{"compound": "SnBe3Hg4Te8", "space_group": "#81", "method": "DFT-HSE06", "calculated Eg^dir [eV]": 1.07, "calculated fundamental gap including spin–orbit effects [eV]": 0.47}
{"compound": "BaSr11Fe8O24", "space_group": "Cm", "system": "(100) surface", "method": "r²SCAN+U", "E_surf [J m-2]": 0.69}
{"compound": "TlIn2AlS4", "space_group": "C2/c", "method": "DFT-r2SCAN", "shear modulus G [GPa]": 8, "Young's modulus [GPa]": 23}
{"compound": "TaLaO4", "space_group": "#33", "method": "DD-r²SCANH with spin-orbit coupling", "Eg^dir − Eg (DD-r2SCANH) [eV]": 0.00}